First-principles data

Q: What does DFT-r2SCAN give for GdCuSTe (space group R-3m, rhombohedral)?
A: The electron band mass is 0.46 mₑ.

Task: estimate the PET-OMat-S (machine-learned potential) result for VFeGa (space group I4mm, tetragonal) (remark: without LO-TO splitting).
Answer: highest optical phonon frequency at Γ 314 cm⁻¹